With PBEsol, harmonic, we obtain for BaCa2Bi2 (space group P-3m1, trigonal) (element: Ca) a PBEsol rms displacement of Ca along one axis at 298 K of 0.127 Å.